diamond cubic Si (Fd-3m), As on Si's site next to interstitial O, charge +1, Cs symmetry, local vibrational mode: the 2nd highest of 2, mostly of atoms other than the defect's O by r2SCAN -> squared amplitude of the normalized mass-weighted eigenvector on a Si atom 1.62 Å from the defect O 0.47, squared amplitude of the normalized mass-weighted eigenvector on a Si atom 1.60 Å from the defect O 0.46, fraction of the mode's kinetic energy localized on the defect's O atom 0.04
4H-SiC, C<sub>i</sub> defect, 4H polytype, charge -1, Cs symmetry, local vibrational mode: the 4th highest of 4, in a phonon gap by r2SCAN -> squared amplitude of the normalized mass-weighted eigenvector on a Si atom 2.04 Å from the defect C 0.03, polar angle θ of the displacement relative to c (defect C) 89 degrees